amorphous ZrO2 layer between (001)-oriented TiN electrodes with an additional 5.2 oxygen atoms per square nanometre, O atom (bonded to 3 Zr at 2.14 to 2.18 Å; 2.4 Å from the defect's centre; 3.9 Å into the amorphous ZrO2 from the electrode's outer plane) at an O vacancy (1.9 Å into the amorphous ZrO2 from the electrode's outer plane) in a stack by LAK ΔSCF on r2SCAN geometries (remark: atoms' shifts narrowly missed their lab check; one small model of the interface; a lower structure may be missing; the oxide's binding energies are probably too high) -> O 1s core-electron binding energy (CEBE) from the Fermi level, with one-line calibration to experiment 530.00 eV
SiO2(101) (α-cristobalite, single SiOH: 4.9 nm⁻²), surface O atom (bonded to H and Si, and to Ga of the adsorbate; 0.1 Å above the adsorbate-free surface's top heavy atom) beside intact adsorbed Ga(tBu)3, surface coverage 0.61 nm⁻² by HSE06 ΔSCF on r2SCAN+rVV10 geometries (remark: its lab check passed, but had no case like this) -> O 1s binding energy (referenced to the vacuum level of the adsorbate-free surface, calibrated to one measured line) 538.69 eV, XPS chemical shift of O 1s from the substrate component 0.74 eV